DFT results

La2Pd3Zn6 (P-62m, #189), (10-10) slab, 6.6 Å thick film
functional: HISS
calculated band gap: 0.0 eV

BaIn2Sb (P4mm, #99), neutral Sb monovacancy (V_Sb), 32-atom cell, μi = μi(pure element)
functional: HSE
remark: doubtful: it includes the strain energy of another functional's geometry
formation energy: 1.8 eV